Calculated properties

calcite-type MnCO3 by r²SCAN+rVV10 => atomization energy per atom 5.73 eV/atom
L10 MnPt by r2SCAN => atomization energy per atom 5.20 eV/atom
barite (BaSO$_4$) by r2SCAN => atomization energy per atom 5.18 eV/atom [experimental value: cohesive energy = 2929 kJ/mol (298 K, standard enthalpy of atomisation)]
CdCl2-type NiCl$_2$ by r2SCAN => atomization energy per atom 3.49 eV/atom [experimental value: cohesive energy = 3.33 eV per atom]
Zn$_3$As$_2$ (space group #137) by r2SCAN => atomization energy per atom 2.25 eV/atom
Mo$_5$Ge$_3$ (space group #193) by r2SCAN => atomization energy per atom 4.97 eV/atom
B1 CeN by r2SCAN => atomization energy per atom 6.09 eV/atom [experimental value: cohesive energy = 293 kcal/mol, or 6.35 eV per atom (six-coordinate structure)]
rock-salt NbN by r²SCAN+rVV10 => atomization energy per atom 6.97 eV/atom [experimental value: cohesive energy = 7.49 eV per atom (NaCl type)]
orthorhombic perovskite ScAlO$_3$ by r²SCAN+rVV10 => atomization energy per atom 6.94 eV/atom
thortveitite-type Mn$_2$P$_2$O$_7$ by r2SCAN => atomization energy per atom 5.35 eV/atom
La$_3$CuGeSe$_7$ (space group #173) by r²SCAN+rVV10 => atomization energy per atom 4.96 eV/atom
Li$_2$SiO$_3$ (space group #36) by r2SCAN => atomization energy per atom 5.44 eV/atom